{"formula": "low-density a-InGaZnO4 model with ρ = 5.24 g·cm⁻³", "case": "Zn atom (bonded to 4 O; 3.60 Å from the defect) at interstitial H (charge +1; as a hydroxyl; nearest metals Ga at 2.4 Å, Zn at 2.4 Å, In at 3.1 Å, Ga at 3.3 Å and Ga at 3.3 Å)", "xc": "LAK on r²SCAN geometries", "remark": "such values missed their lab check; a learned potential made the glass; the sign means little, as η is near 1", "⁶⁷Zn quadrupolar coupling constant C_Q [MHz]": 22.9}